The ligand transfer O* + TaF5 → O-TaF4* + F*, which hands F to a top Si atom (originally bonded to 4 O) on amorphous SiO2 with 1.4 free OH per nm² (1.45 nm² cell) was studied in r2SCAN+rVV10 (remark: not checked against measurements; a higher saddle may lie on the way; a lower path may exist; one patch of a glass that a learned potential made; other bonds change too; the barrier may be largely the molecule's release from another site; the site is in a strained three-membered ring; the surface is metastable, as it has a lower form), where its energy barrier for the back reaction equals 2.00 eV.
The etch step (*Si)SiF3 + HCl(g) → *SiH + SiClF3(g) (HCl breaking the last Si-Si back bond; once the site has reacted with 2 HF) on Si(110), with one H on each top Si atom (1.25 nm² cell) was studied in HSE06-D3(BJ)//r2SCAN+rVV10 with a ωB97M-V cluster correction (remark: r2SCAN+rVV10 missed its lab check on barriers; a lower path may exist; may include the relief of strain in an etched pit), where its reverse activation barrier with respect to the adsorbed final state equals 5.17 eV.